First-principles data

AM05 run on HfZrN2 [No. 187] finished: density of electronic states g(E) within roughly 0.2 eV on either side of the Fermi level = 0.281 states/eV per atom